{"compound": "BeAl2C2", "space_group": "R-3m", "method": "DFT (r2SCAN)", "crystal density [g/cm^3]": 2.86, "energy relative to competing phases [meV per atom]": 35, "cohesive energy per atom [eV/atom]": 5.45}
{"compound": "orthorhombic Sn₂AlSr₂Li", "space_group": "#26", "method": "DFT (PBE)", "crystal density [g/cm^3]": 4.44, "energy relative to competing phases [meV per atom]": -19, "cohesive energy per atom [eV/atom]": 2.97, "Fermi-level density of states [per eV per atom]": 0.17}
{"compound": "P2TeO7", "space_group": "P1", "method": "DFT (r2SCAN)", "crystal density [g/cm^3]": 3.75, "energy relative to competing phases [meV per atom]": 28, "cohesive energy per atom [eV/atom]": 4.76}
{"compound": "monoclinic InCd₃KO₅", "space_group": "#10", "method": "DFT (r2SCAN)", "crystal density [g/cm^3]": 6.93, "cohesive energy per atom [eV/atom]": 3.52}
{"compound": "Hf2Co", "space_group": "Fd-3m", "method": "DFT (r2SCAN)", "crystal density [g/cm^3]": 12.91, "energy relative to competing phases [meV per atom]": 85, "cohesive energy per atom [eV/atom]": 6.01, "Fermi-level density of states [per eV per atom]": 0.80}
{"compound": "MoAl4", "space_group": "Im-3m", "method": "DFT (r2SCAN)", "crystal density [g/cm^3]": 3.34, "energy relative to competing phases [meV per atom]": 249, "cohesive energy per atom [eV/atom]": 4.05, "observed": "MoAl4 (Cm): density 4.287 g/cm³ (X-ray)"}
{"compound": "orthorhombic FeMgLiH₇", "space_group": "#31", "method": "DFT (r2SCAN)", "crystal density [g/cm^3]": 2.28, "energy relative to competing phases [meV per atom]": 37, "cohesive energy per atom [eV/atom]": 2.65}
{"compound": "TlTa(BO3)2", "space_group": "R-3c", "method": "DFT (r2SCAN)", "crystal density [g/cm^3]": 6.35, "energy relative to competing phases [meV per atom]": 14, "cohesive energy per atom [eV/atom]": 6.49}
{"compound": "cubic Ni₂MnMg", "space_group": "#225", "method": "DFT (PBE)", "crystal density [g/cm^3]": 6.27, "energy relative to competing phases [meV per atom]": 86, "cohesive energy per atom [eV/atom]": 3.82, "Fermi-level density of states [per eV per atom]": 0.70}
{"compound": "orthorhombic MgP₂O₅F₂", "space_group": "#43", "method": "DFT (PBE)", "crystal density [g/cm^3]": 1.22, "cohesive energy per atom [eV/atom]": 5.12}
{"compound": "AgVO3", "space_group": "R-3", "method": "r2SCAN+U", "crystal density [g/cm^3]": 5.78, "energy relative to competing phases [meV per atom]": 22, "observed": "AgVO3 (orthorhombic): density 5200 kg/m³"}
{"compound": "TaV2O6", "space_group": "P42/mnm", "method": "r2SCAN+rVV10", "crystal density [g/cm^3]": 6.68, "energy relative to competing phases [meV per atom]": 1, "cohesive energy per atom [eV/atom]": 6.81, "Fermi-level density of states [per eV per atom]": 0.32}